According to PBE+D3(BJ), NbSe2Br2 [C2/m] has a minimum distance from Br to its nearest neighbors of 2.747 Å and a maximum distance from Br to its first-shell neighbors of 2.756 Å.

At the PBEsol level, Ag5Cl4Br [C2/m] shows a minimum distance from Br to its nearest neighbors of 2.783 Å and a maximum distance from Br to its first-shell neighbors of 2.811 Å.